First-principles data

Task: estimate the RPBE result for adsorbed PH$_3$ on bare Ru(0001) (molecular adsorption, coverage 0.99 nm⁻²) (remark: at best metastable, as a reacted form is lower in r2SCAN+rVV10).
Answer: shortest bond length between an P atom of the adsorbate and an Ru atom of the surface 2.32 angstrom